1. Ag_6 on NH-terminated TiN(111), NH filling every site of the next N layer, lowest-lying isomer found, unreacted with the support: r²SCAN+rVV10 (remark: this method missed its lab check; a larger cell may hold a lower, longer shape; an idealized termination) energy released per atom when isolated adatoms aggregate into the cluster (positive if exothermic) 1.19 eV, reaction energy for cluster(N) → cluster(N−1) + isolated adatom, all adsorbed 1.82 eV, energy per atom relative to the bulk metal 1.31 eV, cohesive energy per atom of the adsorbed cluster, including its bonding to the surface, vs. free atoms (positive = bound) 1.87 eV, energy required to break up into separate 4- and 2-atom clusters on the surface 1.81 eV, energy required to break up into separate 3- and 3-atom clusters on the surface 1.93 eV
2. Ru5 cluster adsorbed on clean NiAl(110), lowest-lying isomer found, unreacted with the support: r²SCAN+rVV10 (remark: this method missed its lab check) energy released per atom when isolated adatoms aggregate into the cluster (positive if exothermic) 0.61 eV, reaction energy for cluster(N) → cluster(N−1) + isolated adatom, all adsorbed 0.62 eV, energy per atom relative to the bulk metal 1.52 eV, cohesive energy per atom of the adsorbed cluster, including its bonding to the surface, vs. free atoms (positive = bound) 5.16 eV, energy required to break up into separate 3- and 2-atom clusters on the surface 1.92 eV
3. 6-atom Sn cluster on the Ru(0001) surface, lowest-lying isomer found, unreacted with the support: GGA-PBEsol (remark: the same calculation in r2SCAN+rVV10 missed its lab check) energy released per atom when isolated adatoms aggregate into the cluster (positive if exothermic) 0.20 eV, reaction energy for cluster(N) → cluster(N−1) + isolated adatom, all adsorbed 0.24 eV, energy required to break up into separate 4- and 2-atom clusters on the surface 0.24 eV, energy required to break up into separate 3- and 3-atom clusters on the surface 0.16 eV
4. Cu5 cluster adsorbed on clean GaN(10-10), lowest-lying isomer found, unreacted with the support: GGA-PBEsol (remark: the same calculation in r2SCAN+rVV10 missed its lab check) energy released per atom when isolated adatoms aggregate into the cluster (positive if exothermic) 0.77 eV, reaction energy for cluster(N) → cluster(N−1) + isolated adatom, all adsorbed 1.12 eV, energy per atom relative to the bulk metal 0.91 eV, cohesive energy per atom of the adsorbed cluster, including its bonding to the surface, vs. free atoms (positive = bound) 3.16 eV, energy required to break up into separate 3- and 2-atom clusters on the surface 1.08 eV
5. cluster of 4 Pd atoms on a 1L h-BN sheet, lowest-lying isomer found, unreacted with the support: GGA-PBEsol (remark: the same calculation in r2SCAN+rVV10 missed its lab check) energy released per atom when isolated adatoms aggregate into the cluster (positive if exothermic) 1.01 eV, reaction energy for cluster(N) → cluster(N−1) + isolated adatom, all adsorbed 2.24 eV, energy per atom relative to the bulk metal 2.08 eV, cohesive energy per atom of the adsorbed cluster, including its bonding to the surface, vs. free atoms (positive = bound) 2.36 eV, energy required to break up into separate 2- and 2-atom clusters on the surface 2.94 eV
6. Al_3 supported on Si(100)(2×1)-H, two H per dimer (one on each dimer atom), lowest-energy configuration found, surface reaction allowed: r²SCAN+rVV10 (remark: this method missed its lab check; it reacts with the surface, and a lower structure may well be missing) energy released per atom when isolated adatoms aggregate into the cluster (positive if exothermic) 1.25 eV, energy per atom relative to the bulk metal 1.24 eV, cohesive energy per atom of the adsorbed cluster, including its bonding to the surface, vs. free atoms (positive = bound) 2.49 eV
7. a 3-atom Ag cluster on θ-TaN(0001), with a full layer of NH in the places of the next N, lowest form found, unreacted with the surface: r²SCAN+rVV10 (remark: this method missed its lab check; the program warned about an electronic state; the slab's magnetism may be an artefact; an idealized termination) energy released per atom when isolated adatoms aggregate into the cluster (positive if exothermic) 1.06 eV, reaction energy for cluster(N) → cluster(N−1) + isolated adatom, all adsorbed 1.51 eV, energy per atom relative to the bulk metal 1.58 eV, cohesive energy per atom of the adsorbed cluster, including its bonding to the surface, vs. free atoms (positive = bound) 1.59 eV
8. Cu5 cluster adsorbed on clean RuO2(110), lowest-lying isomer found, unreacted with the support: r²SCAN+rVV10 (remark: this method missed its lab check; the slab's magnetism may be an artefact) energy released per atom when isolated adatoms aggregate into the cluster (positive if exothermic) 1.02 eV, reaction energy for cluster(N) → cluster(N−1) + isolated adatom, all adsorbed 1.27 eV, energy per atom relative to the bulk metal 0.66 eV, cohesive energy per atom of the adsorbed cluster, including its bonding to the surface, vs. free atoms (positive = bound) 3.47 eV, energy required to break up into separate 3- and 2-atom clusters on the surface 1.20 eV
9. supported Ir cluster (4 atoms) on clean TiO2(110) in the rutile structure, lowest-lying isomer found, unreacted with the support: GGA-PBEsol (remark: the same calculation in r2SCAN+rVV10 missed its lab check; depends on the slab's thickness) energy released per atom when isolated adatoms aggregate into the cluster (positive if exothermic) 2.27 eV, reaction energy for cluster(N) → cluster(N−1) + isolated adatom, all adsorbed 3.28 eV, energy per atom relative to the bulk metal 2.85 eV, cohesive energy per atom of the adsorbed cluster, including its bonding to the surface, vs. free atoms (positive = bound) 5.53 eV, energy required to break up into separate 2- and 2-atom clusters on the surface 3.22 eV
10. a 2-atom Mo cluster on bare α-Al2O3(0001), lowest form found, unreacted with the surface: HSE06+D3(BJ)//r²SCAN+rVV10 (remark: the same calculation in r2SCAN+rVV10 missed its lab check; the flat form isn't level) energy released per atom when isolated adatoms aggregate into the cluster (positive if exothermic) 1.26 eV, reaction energy for cluster(N) → cluster(N−1) + isolated adatom, all adsorbed 2.53 eV, cohesive energy per atom of the adsorbed cluster, including its bonding to the surface, vs. free atoms (positive = bound) 2.60 eV
11. a 5-atom Au cluster on Cu(100), lowest form found, unreacted with the surface: GGA-PBEsol (remark: the same calculation in r2SCAN+rVV10 missed its lab check; a larger cell may hold a lower, longer shape) energy released per atom when isolated adatoms aggregate into the cluster (positive if exothermic) 0.16 eV, reaction energy for cluster(N) → cluster(N−1) + isolated adatom, all adsorbed 0.25 eV, energy per atom relative to the bulk metal -0.07 eV, cohesive energy per atom of the adsorbed cluster, including its bonding to the surface, vs. free atoms (positive = bound) 3.81 eV, energy required to break up into separate 3- and 2-atom clusters on the surface 0.15 eV
12. Rh_3 supported on Ge(100)(2×1)-H, two H per dimer (one on each dimer atom), lowest-energy configuration found, surface reaction allowed: r²SCAN+rVV10 (remark: this method missed its lab check; it reacts with the surface, and a lower structure may well be missing) energy released per atom when isolated adatoms aggregate into the cluster (positive if exothermic) 1.12 eV, energy per atom relative to the bulk metal 0.77 eV, cohesive energy per atom of the adsorbed cluster, including its bonding to the surface, vs. free atoms (positive = bound) 5.02 eV